DFT results

compound & case & functional & remark & result \\
\hline
amorphous HfO$_2$ surface bearing 6.7 OH groups per nm² & reaction O-H* + TiCl4 → O-TiCl3* + HCl, 1.19 nm² cell, gas at 10 Pa & transition-state theory on optB88-vdW//r2SCAN+rVV10 & r2SCAN+rVV10 missed its lab check on sticking probabilities; includes a surface proton's move; one patch of a glass that a learned potential made; the adsorbed molecule has a nearly broken bond & log10 of the net rate per site in s⁻¹, ignoring competing reactions (150 °C) 4.2; log10 of the net rate per site in s⁻¹, ignoring competing reactions (250 °C) 4.2; log10 of the net rate per site in s⁻¹, ignoring competing reactions (350 °C) 4.2; log10 of the net rate per site in s⁻¹, ignoring competing reactions (450 °C) 4.2 \\
reaction AlH2(iPr-amd)* → AlH(iPr-amd)* + H* on Al/Co-terminated CoAl(110) & iPr-amd: N,N'-diisopropylacetamidinate & optB88-vdW//rev-vdW-DF2 & the same calculation in rev-vdW-DF2 missed its lab check & activation barrier from the adsorbed reactant 0.06 eV; energy of the transition state relative to the gas-phase reactant -3.80 eV \\
transfer of one hydrogen atom from CH$_3$CH$_2$OH* to the surface, leaving CH$_3$CHOH*, on Ru(0001) initially covered with 1.9 EtCp groups/nm² & 1.59 nm² cell & rev-vdW-DF2 & this method missed its lab check on clean surfaces' barriers & activation barrier from the adsorbed reactant 0.99 eV; reverse activation barrier from the separately adsorbed products 1.20 eV; energy of the transition state relative to the gas-phase reactant 0.33 eV \\
Mn at the Ir(111)/TiN(111) coincidence interface with Ti-terminated TiN & substituting on the most compressed Ir site, one solute atom per 1.02 nm², matched at 16:13 surface cells, rotated by 13.9°, TiN strained by 0.8% and 0.8% & r2SCAN & not checked against measurements; an idealized interface, with no sites tried inside the TiN & segregation energy from a substitutional site in bulk Ir (negative if bound) 0.01 eV \\
rutile TiO2 with 4 Te for Ti in 8 formula units & one quasi-random cell, stress-free, space group P1, the ideal rutile cell's axes a ≤ b, single domain at 0 K and fixed strain & r2SCAN+rVV10 with PBEsol's Born charges and ε∞ & this method missed its lab check; functionals give different forms of the rutile cell; the cell is polar, so this may be a frozen ferroelectric's response; undoped rutile TiO2 comes out much too soft & permittivity between fields of ±1 MV/cm (along c) 36.8; polarization induced by 1 MV/cm (along c, in the stiffer sense) 3.08 μC/cm²; energy density stored at 1 MV/cm (along c, in the stiffer sense) 1.51 J/cm³; polarization induced by 1 MV/cm (along c, in the softer sense) 3.27 μC/cm²; energy density stored at 1 MV/cm (along c, in the softer sense) 1.66 J/cm³ \\
gas-phase reaction Bi(OtBu)3 + HF → BiF(OtBu)2 + tBuOH & - & transition-state theory on r2SCAN-D4//PBE0-D3(BJ) & not checked against measurements; the saddle lies below the separated products; the reactants first form a complex; the barrier from the reactants' complex may be much higher; at the collision or kT/h limit & log10 of the rate per molecule in s⁻¹ under 100 Pa of the co-reactant (200 °C) 6.9 \\
wurtzite AlN & boron replacing aluminum adjacent to oxygen replacing nitrogen, charge -1, atom: O with 3 Al at 1.81 to 1.83 Å, part of the defect & HSE06 ΔSCF on r2SCAN geometries & such values missed their lab check & core-level O 1s binding-energy shift (relative to O on N's site at charge +1) -2.14 eV \\
Mg and Zr co-doped wurtzite Al$_{0.75}$Sc$_{0.25}$N (4.17% and 4.17% of cation sites, respectively) & stress-free, one quasi-random Al32Sc12Zr2Mg2N48 cell & r2SCAN+rVV10 & - & effective coordination number of Al 4.0; mean bond length of Al 1.904 Å; effective coordination number of Zr 4.0; mean bond length of Zr 2.057 Å; effective coordination number of Sc 4.0; mean bond length of Sc 2.079 Å \\